| Formula | Space group | System | Functional | Remark | Result |
|---|---|---|---|---|---|
| Si4C | Cm | +1% biaxial strain in the (0001) plane | PET-OMAD-S (machine-learned potential) | - | volume 15.9 Å³ per atom |
| monoclinic ordered ScGa0.5Al0.5O3 | Cm, no. 8 | - | SevenNet-0 (machine-learned potential) | - | compression modulus 124 GPa |
| tetragonal lithium vanadium niobium oxide (Li2VNbO6) | P4/m, no. 83 | fixed Li2TaNbO6 cell | DFT-PBEsol | doubtful | average electron effective mass 0.46 mₑ |
| tetragonal ordered Ge0.5Sn2.5N4 | I-4, no. 82 | - | PET-MAD-S 1.6 (machine-learned potential) | - | volume 14.4 Å³ per atom |